DFT results

| compound | symmetry | system | functional | result |
|---|---|---|---|---|
| SiSe2 | Pa-3 | - | LDA | density of states within about 0.4 eV of the Fermi energy 0.421 states/eV per atom |
| tetragonal Cu2MgCa3 | P4/mmm, tetragonal | - | BEEF-vdW | density of states within about 0.4 eV of the Fermi energy 0.751 states/eV per atom |
| orthorhombic InCuAgY | Imm2, orthorhombic | - | HSE12s | density of states within about 0.4 eV of the Fermi energy 0.282 states/eV per atom |
| monoclinic SnHgCu2Se3Te | Cm, monoclinic | - | GGA-PBEsol | density of states within about 0.4 eV of the Fermi energy 0.162 states/eV per atom |
| orthorhombic In2NiCa | Cmcm, orthorhombic | - | HSE | density of states within about 0.4 eV of the Fermi energy 0.349 states/eV per atom |
| orthorhombic Al2PtTa | Cmmm, orthorhombic | - | MS2 | density of states within about 0.4 eV of the Fermi energy 0.447 states/eV per atom |
| tetragonal TaSrO3 | P4/mbm, tetragonal | - | N12 | density of states within about 0.4 eV of the Fermi energy 0.241 states/eV per atom; G_Hill 87.03 GPa; VRH-averaged elastic modulus E 226.0 GPa; C11 271.6 GPa; C12 145.4 GPa; C13 112.1 GPa |
| tetragonal Cu4Zr6TiSc | I4mm, tetragonal | +1.2% biaxial strain in the (001) plane | r²SCAN+SOC | density of states within about 0.4 eV of the Fermi energy 0.720 states/eV per atom |